DFT results

Calculations on Rb2InRhO4 (P-3m1, trigonal) with DFT (r2SCAN) yield an effective mass of electrons in the (001) plane of 4.9 m₀.
Calculations on KCoHfS3 (P21/m, monoclinic) with DFT (r2SCAN) yield a me* along b of 0.33 m₀, a mn* at 7° to the bc-plane normal of 1.0 m₀ and an electron effective mass in a direction tilted 7 degrees from the c axis of 3.0 m₀.
With DFT (r2SCAN), we obtain for Bi3MnS6 (P21/m) a me* along b of 0.89 m₀, an electron effective mass in a direction tilted 5 degrees from the c axis of 3.3 m₀ and a mn* at 5° to the bc-plane normal of 5.1 m₀.
With r²SCAN+rVV10, we obtain for KNa2InCl6 (R3) an effective mass of electrons in the (001) plane of 0.90 m₀ and a me* along c of 0.94 m₀.
With DFT (r2SCAN), we obtain for Gd2IrO6 (P212121) an effective electron mass in the a direction of 16 m₀, a me* along b of 19 m₀ and a me* along c of 32 m₀.
With DFT (r2SCAN), we obtain for BaAcTcN4 (P21/m) an electron effective mass in a direction tilted 3 degrees from the c axis of 0.82 m₀, a me* along b of 0.85 m₀ and a mn* at 3° to the bc-plane normal of 4.5 m₀.
With DFT (r2SCAN), we obtain for TbPO4 (P21/c) a mn* at 9° to the bc-plane normal of 0.71 m₀, an electron effective mass in a direction tilted 9 degrees from the c axis of 2.7 m₀ and a me* along b of 3.3 m₀.
Calculations on NaTlCa2Cl8 (P2/m, monoclinic) with r²SCAN+rVV10 yield an electron effective mass in a direction tilted 18 degrees from the c axis of 1.1 m₀, a mn* at 18° to the bc-plane normal of 1.7 m₀ and a me* along b of 1.8 m₀.
Calculations on Na2TlSn2Cl7 (Imm2, orthorhombic) with r²SCAN+rVV10 yield an effective electron mass in the a direction of 0.18 m₀, a me* along c of 1.2 m₀ and a me* along b of 13 m₀.
With r²SCAN+rVV10, we obtain for ZrBr2Cl2 (P2/c, monoclinic) an electron effective mass in a direction tilted 3 degrees from the c axis of 2.5 m₀, a mn* at 3° to the bc-plane normal of 6.4 m₀ and a me* along b of 6.5 m₀.
With DFT (r2SCAN), we obtain for potassium tantalum fluoride (Pnma, orthorhombic) a me* along b of 9.6 m₀.
Calculations on Cs3YU2Te6 (C2/m, monoclinic) with r²SCAN+rVV10 yield an effective electron mass in the a direction of 0.35 m₀, a me* along b of 0.35 m₀ and a me* (⊥ ab) of 0.60 m₀.